Simulation summary

Within DFT (LDA), HfO6Si2 (Cm) is found to have an electron band mass of 0.96 m_e.

Al2Ga3InSb6 (P3m1) was studied in DFT (r2SCAN) (remark: doubtful: the gap is so narrow that the bands may be inverted), where its electron band mass equals 0.04 m_e.

Within mTASK, Au3TaTe4 (P-43m) (remark: doubtful) is found to have an electron band mass of 0.78 m_e.

Within MS1, Al4As2PSb (I-4) is found to have an electron band mass of 0.30 m_e.

Within mTASK, CuI5Na4 (Immm) is found to have an electron band mass of 1.05 m_e.

Within WC, Au3RbS2 (P-3m1) (remark: doubtful) is found to have an electron band mass of 0.39 m_e.

Within PBEsol+D3, Cs3Na3P2 (R-3m) is found to have an electron band mass of 0.15 m_e.

GeH2Rb (C2) was studied in DFT-PBEsol, where its electron band mass equals 0.41 m_e.

Lu3InS6 (R3) was studied in WC, where its electron band mass equals 0.72 m_e.

SrBa3S4 (R-3m) was studied in mTASK, where its electron band mass equals 0.47 m_e.

Within r²SCAN+SOC, Ca2Sb2Sr (P-3m1) is found to have an electron band mass of 0.60 m_e.

Al3F4GaS4 (P3m1) was studied in r²SCAN+D3(BJ), where its electron band mass equals 0.37 m_e.

Within DFT (r2SCAN), NP3Pt2 (P2_1) is found to have an electron band mass of 0.47 m_e.

Within vdW-DF, MgLiAgTiSe4 (I-4) (remark: doubtful) is found to have an electron band mass of 0.87 m_e.

Within DFT (r2SCAN), In3GaAl2As6 (P-4m2) is found to have an electron band mass of 0.06 m_e.

Within PBEsol+D3(BJ), CdMg2O4Zn (P-4m2) is found to have an electron band mass of 0.24 m_e.

Within HSE12, As2Be2Sr (P-3m1) is found to have an electron band mass of 0.37 m_e.

Cd3FI2P (Pm) was studied in MS-PBEl, where its electron band mass equals 0.23 m_e.

Al2As3BiGa2 (Cmm2) was studied in DFT (r2SCAN), where its electron band mass equals 0.06 m_e.

Within DFT-PBEsol, Ca2N3Nb (C2/c) is found to have an electron band mass of 0.49 m_e.

Within DFT (r2SCAN), AlGa2PSb2 (Imm2) is found to have an electron band mass of 0.26 m_e.

NaRhTe2 (R-3m) was studied in DFT-PBEsol (remark: doubtful: the gap is so narrow that the bands may be inverted), where its electron band mass equals 0.18 m_e.

GeMg2O4 (Fddd) was studied in hybrid DFT (HSE06), where its electron band mass equals 0.35 m_e.

CdMg2Te4Zn (P-4m2) was studied in DFT-PBEsol, where its electron band mass equals 0.12 m_e.

Within DFT (r2SCAN), Ba2H8PdPt (C2/m) is found to have an electron band mass of 0.37 m_e.

Within DFT (r2SCAN), CdMgO2 (I-42d) is found to have an electron band mass of 0.27 m_e.

Mg2STe2Zn (Imm2) was studied in MS2, where its electron band mass equals 0.22 m_e.

Within DFT (r2SCAN), Bi2CaHfO6 (R3) is found to have an electron band mass of 0.84 m_e.

Within DFT-PBEsol, HgMgS5Zn3 (R3m) is found to have an electron band mass of 0.15 m_e.

Within DFT-PBEsol, Bi2O7Sr2 (Imma) is found to have an electron band mass of 0.26 m_e.

rock-salt CsF (Fm-3m) (+1.5% biaxial strain in the (001) plane) was studied in r²SCAN+SOC, where its electron band mass equals 0.42 m_e.

Within DFT-PBEsol, CdSe3TeZn3 (Pmm2) is found to have an electron band mass of 0.07 m_e.